compound & symmetry & system & method & reduction in kink energy due to relaxation [meV] & total coordination deficit per kink relative to the straight step (r$_{cut}$ = 3.25 Å) \\
\hline
cubic iridium (Ir) & Fm$\bar{3}$m & kink in the [1$\bar{1}$0]-oriented step on the (110) surface, non-reconstructed (10 11 $\bar{2}$) vicinal model, 10.8 Å between kinks, 10.1 Å terraces & PBEsol & 96 & 1 \\